Calculated properties

r2SCAN+rVV10 run on trigonal AlBrHgTe in P3m1 finished: electron eff. mass (ab plane) = 0.26 m₀, conduction-band effective mass along c = 0.78 m₀
r²SCAN run on trigonal AlO8RbSe2 in P-3 finished: electron eff. mass (ab plane) = 0.60 m₀, conduction-band effective mass along c = 0.78 m₀
r2SCAN+rVV10 run on rhombohedral AsBiSe3 in R3m finished: electron eff. mass (ab plane) = 0.19 m₀, conduction-band effective mass along c = 0.52 m₀
r2SCAN+rVV10 run on triclinic C22H28MgN2O10 in P-1 finished: conduction-band effective mass along c = 3.7 m₀, me* at 20° from the (010) plane normal = 38 m₀
r2SCAN+rVV10 run on Cu2HgI2Cl2 in P2 finished: electron effective mass along an axis tilted 4 degrees from [10−1] = 0.18 m₀, electron effective mass along b = 0.41 m₀, effective mass of electrons in the [101] direction = 0.49 m₀
r2SCAN+rVV10 run on tetragonal As2Ca2CsRb in P4mm finished: electron eff. mass (ab plane) = 0.24 m₀, conduction-band effective mass along c = 0.33 m₀
r²SCAN run on orthorhombic CuHfInS3 in Cmcm finished: electron mass parallel to the a-axis = 0.29 m₀, conduction-band effective mass along c = 1.6 m₀, electron effective mass along b = 3.7 m₀
r²SCAN run on rhombohedral NpO12Tl2W3 in R-3m finished: electron eff. mass (ab plane) = 1.4 m₀, conduction-band effective mass along c = 0.80 m₀